Calculated properties

crystal & system & functional & remark & reaction energy relative to the separated reactants [eV] & energy of reaction from isolated reactants to product, at the best site identified [eV] \\
\hline
bare Mo(110) & reaction Mo(CO)6 → Mo(CO)5* + CO* (dissociative adsorption), 1.12 nm² cell & RPBE//r2SCAN+rVV10 & not checked against measurements & -2.46 & -2.81 \\